DFT results

Ti2In2N in R-3m by r2SCAN, quasi-harmonic to first order → r²SCAN linear thermal expansion coefficient αc at 300 K 12.7 ppm/°C
tetragonal Ru₂MgSc₃ in No. 123 by r2SCAN, quasi-harmonic to first order → r²SCAN linear thermal expansion coefficient αc at 300 K 15.0 ppm/°C